DFT results

PBEsol predicts that W self-diffusion along the Σ9 (114)[1-10] symmetric tilt grain boundary in bcc W (remark: the same calculation in r2SCAN missed its lab check) has a migration barrier of the W vacancy (along [1-10]) of 1.81 eV, a migration barrier of the W vacancy (along [22-1]) of 1.81 eV, a migration barrier of the W self-interstitial (along [1-10]) of 0.60 eV and a migration barrier of the W self-interstitial (along [22-1]) of 1.28 eV.